## Co3Si2 (R-3m)
v2-sregTM results
net magnetic moment μ: 0.24 Bohr magnetons per atom

## SnReF6 (#148), on the lattice of PbReF6
vdW-DF results
calculated E_gap: 1.41 eV

## CoRhAl5 (#160)
PET-OMat-S (machine-learned potential) results
min. optical phonon freq. at Γ (imag. as negative): 52.08 cm^-1

## Cr3Al4 (#139), -2.4% biaxial strain in the (001) plane
SCAN results
net magnetic moment μ: 0.31 Bohr magnetons per atom